Calculated properties

| crystal | symmetry | method | result |
|---|---|---|---|
| BiNbSe₂ | R3̄m, no. 166 | r2SCAN meta-GGA | bare plasma frequency ωpl 4.81 eV; root-mean-square Fermi velocity 6.26 ×10⁵ m/s; interconnect figure of merit ρλ 15.6 ×10⁻¹⁶ Ω m²; minimum plasma frequency 2.61 eV; largest intraband plasma frequency 5.59 eV; figure of merit ρλ along the optimal transport axis 12.2 ×10⁻¹⁶ Ω m² |
| InTaF6 | P1 | r2SCAN meta-GGA | distance to the convex hull 0.0 meV/atom; cohesive energy (E_coh) 5.09 eV atom⁻¹; D_calc 5.21 g/cm3; energy of formation including the spin-orbit interaction -3.127 eV atom⁻¹ |
| C₁₀H₁₅NO₃ | P2₁, no. 4 | r2SCAN+rVV10 | energy offset between the first and second valence bands 0.00 eV |
| Sc₅Pd₉Si₇ | P6̄, no. 174 | r2SCAN meta-GGA | reflectance (λ = 450 nm) 46 %; reflectance (λ = 550 nm) 52 %; reflectance (λ = 633 nm) 55 %; reflectance (λ = 650 nm) 55 % |